Simulation summary

| Crystal | Symmetry | Functional | Result |
|---|---|---|---|
| MgW4O12 | P1 | r2SCAN+U | 5d-projected electron count per W site in the occupied bands 3.1; normalized first moment of the occupied W 5d projected density of states about the VBM -6.00 eV; 2p-projected electron count per O site in the occupied bands 4.9; normalized first moment of the occupied O 2p projected density of states about the VBM -4.79 eV |
| Rh<sub>12</sub>La<sub>2</sub>Si<sub>7</sub> | P-6 | r2SCAN meta-GGA | 5d-projected electron count per La site in the occupied bands 2.2; normalized first moment of the occupied La 5d projected density of states about E<sub>F</sub> -3.00 eV; 4f-projected electron count per La site in the occupied bands 0.2; normalized first moment of the occupied La 4f projected density of states about E<sub>F</sub> -2.08 eV; 4d-projected electron count per Rh site in the occupied bands 8.4; normalized first moment of the occupied Rh 4d projected density of states about E<sub>F</sub> -2.88 eV |
| BaLaPt4Ge4 | Pm | r2SCAN meta-GGA | 5d-projected electron count per Pt site in the occupied bands 9.0; normalized first moment of the occupied Pt 5d projected density of states about E<sub>F</sub> -3.69 eV; 4s-projected electron count per Ge site in the occupied bands 1.5; normalized first moment of the occupied Ge 4s projected density of states about E<sub>F</sub> -8.89 eV; 4p-projected electron count per Ge site in the occupied bands 2.9; normalized first moment of the occupied Ge 4p projected density of states about E<sub>F</sub> -3.56 eV |
| ScPt<sub>2</sub>O<sub>6</sub> | P-31m | r2SCAN meta-GGA | 5d-projected electron count per Pt site in the occupied bands 7.5; normalized first moment of the occupied Pt 5d projected density of states about E<sub>F</sub> -4.20 eV; 3d-projected electron count per Sc site in the occupied bands 1.1; normalized first moment of the occupied Sc 3d projected density of states about E<sub>F</sub> -3.62 eV; 2p-projected electron count per O site in the occupied bands 4.9; normalized first moment of the occupied O 2p projected density of states about E<sub>F</sub> -3.71 eV |